formula, symmetry, functional, G [GPa], elastic modulus [GPa]
manganese niobium oxide (MnNb3O4), #223, DFT-r2SCAN, 107, 275
lithium metagermanate (Li2GeO3), #36, DFT-r2SCAN, 45, 112
Cs3Ga2SiAsTe5, #2, r2SCAN+rVV10, 6, 17
intermetallic SrAg2Au4, #139, r2SCAN+rVV10, 26, 71
molybdenum chromium aluminum silicide (MoCrAl3Si), #7, DFT-PBEsol, 65, 169
hafnium nitride (Hf5N2), #15, DFT-r2SCAN, 88, 226
Ta2BSe2, #166, r2SCAN+rVV10, 45, 114
zinc gallium sulfide (Zn2Ga2S5), #1, DFT-r2SCAN, 30, 76
cesium rubidium lithium telluride (Cs2RbLi2Te2), #129, r2SCAN+rVV10, 7, 17
ordered AlSb0.75As0.25, #186, r2SCAN+rVV10, 34, 86
calcium magnesium tin telluride (CaMgSnTe3), #156, r2SCAN+rVV10, 26, 66
SrCrO4, Ia-3d, r2SCAN+rVV10, 25, 64